{"compound": "gaseous Ti(NMe2)2(OH)", "system": "name: bis(dimethylamido)(hydroxo)titanium", "method": "binary-encounter-Bethe (BEB) theory on Hartree-Fock orbitals with an ωB97M-V threshold", "remark": "not checked against measurements", "electron-impact ionization rate coefficient (Maxwellian electrons, kT = 2 eV) [m³/s]": 8.2e-16, "electron-impact ionization rate coefficient (Maxwellian electrons, kT = 3 eV) [m³/s]": 5e-15}
{"compound": "(110) facet of MgF2", "system": "reaction MgI2* → Mg vacancy + MgI2(g) at a top Mg atom (originally bonded to 5 F), 1.58 nm² slab cell", "method": "HSE06-D3(BJ)//r²SCAN+rVV10", "remark": "not checked against measurements; a state may be metastable", "desorption energy of the etch product [eV]": 3.94}
{"compound": "MgO", "system": "substitutional Ti on the Mg site (Ti_Mg), charge 0, spin 1, about C2h symmetry, nucleus: O with 6 Mg at 2.10 to 2.11 Å, 4.7 Å from the atom with the most spin, mean of 12 alike", "method": "DFT-HSE06", "isotropic ¹⁷O hyperfine coupling a [MHz]": -0.31, "axial ¹⁷O hyperfine coupling b (A∥ = a + 2b) [MHz]": -0.12, "quadrupole coupling eQVzz/h of ¹⁷O [MHz]": 0.09, "net spin on the atom (in its Voronoi cell) [electrons]": 0.001}
{"compound": "In–P oxidation by Cl2(aq) in InP modeled as the In(OH)2(H2O)-PH2 cluster", "system": "multistep oxidation in 1 M etchant with 3 extra explicit solvent waters", "method": "r²SCAN-D4/SMD//B3LYP-D4", "remark": "this method missed its lab check; the change with temperature is unreliable; a lower path may exist; the metal has fewer neighbors than in many solids, so may react far more easily than its film; the metal may hold too few waters; ωB97M-V's barriers on metals are below measured ones", "log10 of the Eyring rate per bond in s⁻¹ (80 °C, 1 mol/L of etchant)": 10.9}